First-principles data

crystal  space group  system  method  result  measured
Mg2Sr2As2S  R-3m  -  r2SCAN+rVV10  volume 25.5 A^3/atom  -
NaBa8Al12SbO24  Pm-3m  -  DFT (r2SCAN)  total magnetic moment per atom 0.00 μB/atom  -
ThCeO4(11-20) slab  P63mc  -  r2SCAN+rVV10  ionization energy 5.74 eV  -
Ga2ZnIr  P42/mnm  -  hybrid DFT (HSE06)  total magnetic moment per atom 0.00 μB/atom  -
MgCa3Te4O16  P2  neutral V_O, O-rich limit  DFT (r2SCAN)  E_f 1.94 eV  -
defect chalcopyrite CdAl2S4  I-4  -  r2SCAN+rVV10  calculated density 3.13 g/cm³; formation energy ΔE_cp relative to the most competing phases -29 meV per atom; cohesive energy 4.17 eV atom⁻¹  density = 3.06 g/cm³ (thiogallate)
ZnSe  P-3m1  wavelength: 589  HSE06 with independent particles  HSE06 absorption coefficient at 589 nm 0 per μm; electronic dielectric constant ε_∞ (HSE06, IPA) 4.18; HSE06 Abbe number 11.7  ZnSe (F-43m): electronic permittivity = 6.1 (300 K)
Al2Be7C2N4  R-3c  -  DFT (r2SCAN)  modulus of rigidity (G) 158 GPa; Young modulus 377 GPa  -
PbTlPt(310) slab  P4/mbm  -  r2SCAN+rVV10  specific surface energy 0.72 J m-2  -
Ru2Ta  Immm  -  DFT (r2SCAN)  E_f -0.05 eV atom⁻¹  -
Cu9BaGe4(001) slab  I4/mcm  -  DFT (r2SCAN)  r²SCAN adsorption energy of H -0.39 eV; r²SCAN adsorption energy of OH -0.78 eV; r²SCAN adsorption energy difference ΔE_H − ΔE_OH 0.38 eV  -
TaHfP2(111) slab  Pmmn  -  DFT (r2SCAN)  specific surface energy 1.50 J m-2  -